Computed values

[rev-vdW-DF2] bare Ru(0001) surface, band of the skeletal bend at C bonded to O and Ru (mixed with the skeletal bend at Ru bonded to C and 9 Ru; 2 modes per cell) at the reacting site before the step W(CO)5* → W(CO)4* + CO* (earlier: W(CO)6 dissociates at its bond to CO), 1.0 nm² per periodic cell (remark: such values missed their lab check in r2SCAN+rVV10): harmonic wavenumber (intensity-weighted mean) = 410 cm-1